Calculated properties

An O atom (bonded to 1 In, 1 Ga and 2 Zn at 1.94 to 2.21 Å) in amorphous InGaZnO4 (defect-free, quenched sample 6) was studied in DFT-r2SCAN (remark: such values missed their lab check; a learned potential made the glass), where its ¹⁷O C_Q equals -3.34 MHz and its η (EFG) equals 0.74.